Q: What does r2SCAN+rVV10 give for CsSbSe2 in No. 15?
A: The mass density is 4.32 g/cm³, the energy above the convex hull of competing phases is 36 meV/atom and the E_coh is 3.06 eV per atom.
Experimentally, CsSbSe2 (P21/c) has a density of 4.92 g/cm³ (direct density measurement).

Task: estimate the r2SCAN+rVV10 result for K2TlAc3Se6 in No. 141.
Answer: mass density 6.03 g/cm³, energy above the convex hull of competing phases 45 meV/atom and E_coh 4.57 eV per atom